Co-Fe compound Co₃Fe (No. 221), (111) surface plane, 6.0 Å thick layer
functional: DFT (LDA)
density of states within about 0.2 eV of the Fermi level: 1.106 states/eV per atom
spin polarisation near the Fermi level: -50.25 %
largest spin moment on one atom: 2.544 μB

Pb₃C₂Ge (11-20) surface (No. 156), 4.0 Å thick layer
functional: DFT-PBEsol
ionization energy: 4.66 eV